Calculated properties

- tetragonal P4mm KNbO3(001) ferroelectric capacitor with Rh(001) electrodes under short-circuit boundary conditions, 16 cation planes thick, ending in NbO2 below and KO above, fcc Rh strained to fit the film, abrupt single-domain model, polarized toward the top interface, reached by spontaneous reversal from the opposite polarity, at the interface that the polarization points away from: r2SCAN+rVV10 (remark: not checked against measurements) areal density of O(film)–Rh(electrode) contacts 12.7 per nm², length of the shortest contact between oxygen in the film and rhodium in the electrode 2.07 angstrom, average O(film)–Rh(electrode) contact distance 2.07 angstrom, areal density of Nb(film)–Rh(electrode) contacts 25.4 per nm², length of the shortest contact between niobium in the film and rhodium in the electrode 2.90 angstrom, average Nb(film)–Rh(electrode) contact distance 2.91 angstrom